Computed values

| Crystal | Symmetry | System | Theory | Remark | Result |
|---|---|---|---|---|---|
| unsupported (112) nanosheet comprising 8 cationic layers of t-Hf0.5Zr0.5O2 (P42/nmc) | - | indexed using lattice parameters 3.6, 3.6 and 5.2 Å, alternating planes of hafnium and zirconium, uptake of 1 HF per 37 Å² cell on each face | PBEsol on r2SCAN+rVV10 geometries | not checked against measurements | energy of the uncleaved crystal above the bulk monoclinic phase (space group P21/c) 106.6 meV per cation |
| formation of RhH(Me-amd)(NH2)(CO) from Rh(Me-amd)(CO) and NH3 by gas-phase oxidative addition | - | Me-amd: N,N'-dimethylacetamidinate | ωB97M-V//ωB97X-D3(BJ) | this method missed its lab check on activation energies | enthalpy of the singlet transition state relative to the separated reactants at 298 K 9.6 kJ mol⁻¹ |
| pristine surface of amorphous InGaZnO4 | - | C atom (in CH3Zn; bonded to 3 H and Zn) of reacted ZnMe2 (split into CH3Zn (on O) and CH3 (on In)), adsorption density 0.86 nm⁻² | r2SCAN ΔSCF on r2SCAN+rVV10 geometries | its lab check passed, but had no case like this; one small patch, and a learned potential made the glass; other products may be lower | C 1s BE (vs. E_vac of the adsorbate-free surface, one-point calibration to experiment) 288.81 eV |
| orthorhombic Y3ReB7 | Cmcm | r²SCAN meta-GGA geometry, axes labelled b, c, a from longest to shortest | LAK | - | ballistic conductance per unit area across the (001) plane 0.169 ×10¹⁵ S/m²; ballistic conductance per unit area across the (100) plane 0.257 ×10¹⁵ S/m²; ballistic conductance per unit area across the (010) plane 0.169 ×10¹⁵ S/m²; ballistic conductance per unit area across the (110) plane 0.254 ×10¹⁵ S/m²; ballistic conductance per unit area across the (101) plane 0.250 ×10¹⁵ S/m²; ballistic conductance per unit area across the (011) plane 0.170 ×10¹⁵ S/m² |
| cubic titanium mononitride | Fm-3m | [011] step on the (100) surface, unreconstructed single-layer step, vicinal (7 -1 1) surface, terrace width 10.4 Å, second most stable edge termination in PBEsol at mid-range chemical potentials, lowest-coordinated atom Ti (CN 3), deficit of 0.5 N atoms per period relative to bulk and terraces | PBEsol | such dipoles came out smaller than the few measured ones | step dipole per period along the edge (positive values lower the work function) -0.180 D |
| tetragonal tungsten disilicide | I4/mmm | substrate-free layer, 0.78 nm thick, parallel to the (001) plane, atomic layers: 6, termination: Si on W (both surfaces), as-cut outer layer spacing: 1.29 Å | r2SCAN | this method missed its lab check on elements' work functions | work function Φ 4.63 eV |
| polar orthorhombic (Pca21) HfO2 with Ca on 3.12% of the cation sites and compensating vacancies on 1.56% of the O sites | - | film orientation (001), biaxial strain +2%, one Hf31CaO63 SQS, switching path: uniform, polar ↔ spacer layer swap | HSE06 on r2SCAN+rVV10 geometries | not checked against measurements; the path passes a structure below both polar states; may be too low, as this method's own top may lie elsewhere | transition-state energy for polarization switching, relative to the initial polar state 12.1 meV per formula unit |
| transition state of the gas-phase abstraction Ru(C6H6)(chd) + NH2 → Ru(cyclo[CH2CHCHCHCHCH])(C6H6) + NH3 | - | doublet path; chd: 1,3-cyclohexadiene | ωB97X-D3(BJ) | - | breaking carbon–hydrogen bond distance 1.24 Å; C-H Mayer bond order (breaking bond) 0.62; N-H distance (forming bond) 1.39 Å; Mayer bond order of the forming N-H bond 0.43 |
| bare anatase TiO2(101) | - | ordered monolayer of the phosphonic acid C11H25O4P (R-PO(OH)2 → RPO3H* + H*, R = 11-hydroxyundecyl, H* on a surface anion), 3.45 molecules per nm², 2 per cell | r2SCAN+rVV10 on rev-vdW-DF2 geometries | this kind of calculation missed its lab check; such changes were mostly too negative | work function shift relative to the uncoated surface, from the vacuum potential step in the absence of band bending -1.63 eV |
| initially bare m-HfO2(-111) after adsorption of 10.7 HF/nm² | - | surface unit cell of 1.31 nm² | r2SCAN+rVV10 | a rebuilt layer, which a real surface needn't reach | average Bader charge on added F atoms coordinated to 1 Hf -0.75 e; average F–Hf bond length of added F bonded to 1 Hf 1.995 Å |
| substitutional H on an O site in amorphous indium zinc oxide (In/Zn = 1/2) | - | average over sites | HISS | a learned potential made the glass; not checked against measurements | insertion energy per H into the vacancy from H2 gas, empty charge state 0, filled charge state +1, EF = CBM (negative means favourable) -0.45 eV; insertion energy per H into the vacancy from H2 gas, empty charge state +2, filled charge state +1, EF = CBM (negative means favourable) -0.73 eV |
| zinc blende GaN doped with 41.7% Sc on the cation sites | - | 0 GPa, Ga28Sc20N48 quasirandom supercell, single configuration | r2SCAN | not checked against measurements | energy above the wurtzite phase 30.5 meV per formula unit |
| clean Mo(110) surface | - | (dimethylamino)trimethylsilane adsorbed, 1.12 nm² surface unit cell | transition-state theory on rev-vdW-DF2//r2SCAN+rVV10 | this method missed its lab check on desorption | Arrhenius parameter Ea of molecular desorption at 250 °C 1.06 eV; lg(k_des/s⁻¹), molecular desorption, T = 150 °C 5.9; lg(k_des/s⁻¹), molecular desorption, T = 250 °C 8.4; lg(k_des/s⁻¹), molecular desorption, T = 350 °C 10.0; lg(k_des/s⁻¹), molecular desorption, T = 450 °C 11.1 |
| HCHO adsorbed on Si(100)-(2×1), with one OH and one H on each dimer, and every OH on the same side of the row | - | coverage 0.85 per nm², reacted: its O on 1 Si, its C on 1 Si, inserted into a surface bond, and in the surface 1 Si-Si bond opened | rev-vdW-DF2//r2SCAN+rVV10 | not checked against measurements; other products may be lower | reaction energy for chemisorption from the gas, with reaction at the surface (negative = exothermic) -1.85 eV |
| amorphous In2O3 | - | O atom (bonded to 4 In; 3.09 Å from the defect) at interstitial H (charge +1; as a hydroxyl; nearest metals In at 2.6 Å, In at 2.6 Å, In at 2.6 Å, In at 3.1 Å and In at 3.5 Å) | r2SCAN | such values missed their lab check; a learned potential made the glass | ¹⁷O quadrupolar coupling constant C_Q 3.19 MHz; η (EFG) 0.68 |
| otherwise clean Si(001)-2×1 with one C atom replacing the atom at the nearest equivalent top site not bonded to the site | - | reaction GeH3* → GeH2* + H* (decomposition of an adsorbed fragment; the group's H moves to a surface Si atom that is three or more bonds from its site, and its Ge atom bonds to a surface Si atom that is bonded to its site) at the two atoms of one dimer (Si-GeH3 and Si-H), surface cell area 2.36 nm² | HSE06-D3(BJ)//r2SCAN+rVV10 | not checked against measurements; a bare dimer is flat rather than buckled in some state | ΔE_rxn 0.02 eV; reaction energy for forming the product at the most favourable site found -0.91 eV |